First-principles data

| crystal | symmetry | system | method | remark | result | expt. |
|---|---|---|---|---|---|---|
| iridium platinum germanide (IrPtGe2) | Pmc2_1 | -1.2% equibiaxial strain in (010) | PBEsol | - | density of states within about 0.2 eV of the Fermi energy 0.162 states/eV per atom | - |
| Ta5SbAs3 | Cm | +1% equibiaxial strain in (001) | PBEsol | - | density of states within about 0.2 eV of the Fermi energy 0.349 states/eV per atom; strain energy per atom 3.093 meV atom⁻¹; direction-averaged in-plane stress σip (positive for tension) 2.556 GPa | - |
| ordered AuCl0.75Br0.25 | P4/mmm | - | PBEsol | doubtful | density of states within about 0.2 eV of the Fermi energy 0.230 states/eV per atom | - |
| face-centered cubic aluminum | - | - | r2SCAN | - | density of states within about 0.2 eV of the Fermi energy 0.358 states/eV per atom; ⟨vF⟩ 14.84 10⁵ m/s; GH 40.91 GPa; polycrystalline Young's modulus (Hill) 107.1 GPa; polycrystalline Poisson's ratio ν (Hill average) 0.308; longitudinal sound velocity vl (polycrystalline) 7.234 km/s | shear modulus = 25 GPa (approximate), Young's modulus = 70 GPa (thin rod), Poisson's ratio = 0.33 (>99.5% pure), longitudinal speed of sound = 6374 m/s (293 K) |
| WNbAl6 intermetallic | C2/m | external pressure of 8 GPa | PBEsol | - | density of states within about 0.2 eV of the Fermi energy 0.400 states/eV per atom | - |
| cubic perovskite BaNbO3 | Pm-3m | - | PW91 | - | density of states within about 0.2 eV of the Fermi energy 0.250 states/eV per atom | - |
| NiCu2Al intermetallic | Cmmm | - | PBE | - | density of states within about 0.2 eV of the Fermi energy 0.515 states/eV per atom; ⟨vF⟩ 4.721 10⁵ m/s | - |
| δ-Pd2Al3 | P-3m1 | +3% (11-20) biaxial strain, out-of-plane dimension fixed | PBEsol | - | density of states within about 0.2 eV of the Fermi energy 0.245 states/eV per atom; direction-averaged in-plane stress σip (positive for tension) 8.503 GPa | - |
| YSn3 | Fm-3m | - | r²SCAN+D3(BJ)+SOC | - | density of states within about 0.2 eV of the Fermi energy 0.661 states/eV per atom; ⟨vF⟩ 6.192 10⁵ m/s | - |
| SbVAs2Br2 | P-6m2 | - | PBE | - | density of states within about 0.2 eV of the Fermi energy 0.425 states/eV per atom; spin polarization near the Fermi level 25.05 %; max. atomic spin moment ms 0.747 μB | - |
| epsilon-titanium monoxide | - | - | RPBE | doubtful | density of states within about 0.2 eV of the Fermi energy 0.121 states/eV per atom | - |
| AuIn intermetallic | Cmmm | external pressure of 4.5 GPa | PW91 | - | density of states within about 0.2 eV of the Fermi energy 0.261 states/eV per atom; ⟨vF⟩ 13.16 10⁵ m/s | - |